| compound | case | theory | remark | lower limit of log10 of the uptake rate on Ru(0001) over that on SiO2 (150 °C) | lower limit of log10 of the uptake rate on Ru(0001) over that on SiO2 (250 °C) | lower limit of log10 of the uptake rate on Ru(0001) over that on SiO2 (350 °C) | upper limit of log10 of the uptake rate on Ru(0001) over that on SiO2 (150 °C) | upper limit of log10 of the uptake rate on Ru(0001) over that on SiO2 (250 °C) | upper limit of log10 of the uptake rate on Ru(0001) over that on SiO2 (350 °C) |
|---|---|---|---|---|---|---|---|---|---|
| pristine Ru(0001) compared to a-SiO2 with a surface OH density of 4.1 per nm² | initial uptake of tricarbonyl(trimethylenemethane)ruthenium after the inhibitor 1,3-dimethylimidazol-2-ylidene (100 Pa; a full layer wherever it stays), precursor at 10 Pa | transition-state theory on r2SCAN+rVV10 (no better than guessing on published processes) | this method missed its lab check on sticking probabilities; first steps on ideal surfaces, not a film's selectivity; one patch of a glass that a learned potential made; the limits are for a further step that takes 1 s or no time; the reference surface relaxed to a lower form; the slab has a lower form; this approach missed its lab check on selectivity; uptake on Ru(0001) may be too low; uptake on SiO2 may be too high | -35.1 | -28.3 | -26.8 | -33.9 | -24.9 | -23.5 |